When a surface O atom (bonded to H and Hf, and to Si of the adsorbate; 0.1 Å below the adsorbate-free surface's top heavy atom; one of 2 alike) beside intact adsorbed SiBr4 on amorphous HfO2 with a surface OH density of 6.7 nm⁻² (adsorption density 0.84 nm⁻²) is calculated with r2SCAN ΔSCF on r2SCAN+rVV10 geometries (remark: its lab check passed, but had no case like this; one small patch, and a learned potential made the glass; at best metastable, as a reacted form is lower), the core-level O 1s binding energy (from the vacuum level of the adsorbate-free surface, calibrated to one measured line) is 537.00 eV, the core-level O 1s binding-energy shift (relative to the substrate's own line) is 2.65 eV, the initial-state part of the O 1s shift (relative to the substrate's own line) is 1.47 eV and the final-state (screening) part of the O 1s shift (relative to the substrate's own line) is 1.18 eV.

When an O atom (bonded to C, and to Ti of the surface) of intact adsorbed CoCp(CO)2 on bare anatase TiO2(101) (coverage 0.86 per nm²) is calculated with HSE06 ΔSCF on r2SCAN+rVV10 geometries (remark: its lab check passed, but had no case like this), the core-level O 1s binding energy (from the vacuum level of the adsorbate-free surface, calibrated to one measured line) is 538.97 eV and the core-level O 1s binding-energy shift (relative to the substrate's own line) is 3.33 eV.

When a surface O atom (bonded to Si, and to Hf of the adsorbate; 0.3 Å below the adsorbate-free surface's top heavy atom) beside the adsorbed product of the step O-HfCl3* + AcOH → O-HfCl2(OAc)* + HCl (earlier: HfCl4 binds at O-H and loses Cl as HCl) on α-cristobalite SiO2(101) surface with 4.9 single silanol groups per nm² (adsorption density 0.61 nm⁻²) is calculated with HSE06 ΔSCF on r2SCAN+rVV10 geometries (remark: its lab check passed, but had no case like this; the product may have lower forms), the core-level O 1s binding energy (from the vacuum level of the adsorbate-free surface, calibrated to one measured line) is 537.08 eV and the core-level O 1s binding-energy shift (relative to the substrate's own line) is -0.88 eV.

We ran r2SCAN ΔSCF on r2SCAN+rVV10 geometries on a surface O atom (bonded to H and Al, and to W of the adsorbate; donating 2 H bonds to O; 0.7 Å above the adsorbate-free surface's top heavy atom) beside intact adsorbed WOCl4 on hydroxylated α-Al2O3(0001), with 15.3 bridging OH per nm² (coverage 0.73 per nm²) (remark: its lab check passed, but had no case like this; a bond of the surface opens) and found that its core-level O 1s binding energy (from the vacuum level of the adsorbate-free surface, calibrated to one measured line) is 536.23 eV, its core-level O 1s binding-energy shift (relative to the substrate's own line) is 1.99 eV, its initial-state part of the O 1s shift (relative to the substrate's own line) is 2.48 eV and its final-state (screening) part of the O 1s shift (relative to the substrate's own line) is -0.49 eV.